Ta3Co2B3Te (C2/m), wavelength: 633, thickness: 10 | r²SCAN+rVV10 | least plasma energy over polarisations: 0.71 eV | ratio of the second-greatest to the greatest of the three principal plasma energies: 0.61 | reflectance at 633 nm: 51 % | plasmonic quality −ε1/ε2 at 633 nm: 0.00 | lightness L*: 77 | redness a*: -1